r2SCAN+U run on YVₓCr₁₋ₓO₃ (x = 0.25) [#62], random substitutional alloy finished: mean magnitude of m_s(Cr) inside atomic spheres = 2.37 Bohr magnetons, mean magnitude of m_s(V) inside atomic spheres = 1.47 Bohr magnetons
r2SCAN with HSE06 band edges run on La₃ZnAlS₇ [#173], In_Zn center, under the most favorable growth conditions for the defect (remark: further charges may be stable) finished: E_form at the VBM (q = +1) = -1.12 eV, E_form at the VBM (q = 0) = 1.11 eV, E_form at the VBM (q = -1) = 3.43 eV